Crystal & Space group & System & Functional & Result \\
\hline
Li3MnO4 (lithium manganate(V)) & Pmn21 & F_O (site 1 of 3), 6.25% F doping & SOGGA & calculated widest gap near the Fermi level 1.133 eV; calculated gap between filled and empty levels 1.133 eV \\
ordered Rb0.5K0.5PtO2 (010) surface & Amm2 & 4.7 Å thick & LDA & density of states within about 0.2 eV of the Fermi level 0.521 states/eV per atom \\